* In2Ga2SSe3 in R3m, -0.8% biaxial strain in the (0001) plane: PBE+D3(BJ) computed band gap 0.54 eV
* Al3CoCu3 in #44: TPSS computed band gap 0.00 eV